DFT results

At the PBEsol level, RuPSe (space group No. 14) shows a minimum optical phonon frequency ω_min at the Γ point (imaginary modes negative) of 133.3 cm-1.
At the SevenNet-l3i5 (machine-learned potential) level, TiSc2N3 (space group No. 139) shows an average volume per atom of 11 Å^3/atom.
At the HSEsol level, In5CuY (space group No. 123) shows an average volume per atom of 22 Å^3/atom.
At the SevenNet-0 (machine-learned potential) level, Si4CGe3 (space group No. 38) shows an average volume per atom of 19 Å^3/atom.